Calculated properties

At the ωB97M-V//ωB97X-D3(BJ) level, the gas-phase ion-pair formation e⁻ + SiMe(SH) → SiMe⁺ + SH⁻ + e⁻ (remark: not checked against measurements) shows a thermodynamic energy threshold E_thr at 0 K of 8.38 eV.